Simulation summary

compound	system	method	remark	core-level W 4f7/2 binding energy (from the Fermi level, calibrated to one measured line) [eV]	core-level W 4f7/2 binding-energy shift (relative to the substrate's own line) [eV]	initial-state part of the W 4f7/2 shift (relative to the substrate's own line) [eV]	final-state (screening) part of the W 4f7/2 shift (relative to the substrate's own line) [eV]
bare W(110)	surface W atom (bonded to H and 10 W, and to 2 C of the adsorbate; 0.1 Å above the adsorbate-free surface's top heavy atom) beside reacted EtI (split into C2H5 (on W) and I (on W)), coverage 0.88 per nm²	r²SCAN ΔSCF on r²SCAN+rVV10 geometries	its lab check passed, but had no case like this; other products may be lower	31.41	0.02	0.19	-0.17